Simulation summary

r2SCAN meta-GGA gives SnGa₃Mg₆ (P2₁/c, #14) a mean Bader basin volume (Mg) of 8.5 Å³, a mean Bader basin volume (Ga) of 38.9 Å³ and a mean Bader basin volume (Sn) of 45.4 Å³.